Simulation summary

r²SCAN predicts that an O atom (neighbours Ga at 1.79 Å (which has 4 O), In at 2.10 Å (5 O), In at 2.21 Å (5 O); 2.0 Å from the defect) at an O vacancy holding one H (charge -1; as H on metal; the missing O was bonded to 1 In, 1 Ga and 1 Zn; nearest metals Ga at 1.8 Å, Zn at 2.1 Å, In at 2.3 Å, Zn at 2.9 Å and Zn at 3.2 Å) in low-density non-crystalline InGaZnO₄ (mass density 5.24 g/cm³) (remark: such values missed their lab check; a learned potential made the glass; it may ionize in a larger cell; metals trap two of the electrons, and in HSE06 such forms are almost never as stable as charge +1) has a quadrupole coupling C_Q of ¹⁷O of 5.47 MHz and a field-gradient asymmetry η of 0.64.